Calculated properties

Formula	System	Method	Remark	Initial-state Ga 1s binding-energy shift (relative to its element's mean in the defect-free film) [eV]	Initial-state Ga 1s binding-energy shift (relative to the same atom without the defect) [eV]
amorphous Ga-Zn mixed oxide with a molar Ga-to-Zn ratio of 2:1	Ga atom (bonded to 4 O; 2.44 Å from the defect) at an O vacancy with one H 3.0 Å away (charge -1; as H on metal; the missing O was bonded to 2 Ga and 2 Zn; the metals nearest to the vacant site are Ga at 1.1 Å, Ga at 1.7 Å, Zn at 2.5 Å, Ga at 3.2 Å and Zn at 3.4 Å)	r2SCAN	not checked against measurements; a learned potential made the glass; metals trap two of the electrons; includes a lasting rearrangement of the glass; without the cell's charged background, about 0.2 eV higher per unit of positive charge; with the core hole its sign may differ	-0.24	-0.26